[PBE0-D3(BJ)//ωB97X-D3(BJ)] prereaction complex for gas-phase formation of Hf(OOH)I3 and HI from HfI4 and H2O2 by protonolysis, 2S+1 = 1 (remark: not checked against measurements): ΔH(298 K) relative to separated reactants = -54.7 kJ mol⁻¹